First-principles data

monolayer of MoS2, then modified (S replaced by F: 1.4 per nm²), recoil ejection of Mo from the surface, kick along the outward normal to the Mo atom, which has 5 Mo-S and 1 Mo-F bonds to the surface and lies 1.58 Å below the highest atom, 1.40 nm² cell at 0 K by DFT (r2SCAN) → pre-kick mean Mo-S bond length to the surface 2.40 Å, length of the Mo-F bond anchoring it to the surface prior to recoil 2.16 Å, q$_{Bader}$ of the kicked Mo (before the kick) 1.21 e, average QTAIM charge of the F atoms directly bonded to it before the impulse -0.69 e, average QTAIM charge of the S atoms directly bonded to it before the impulse -0.56 e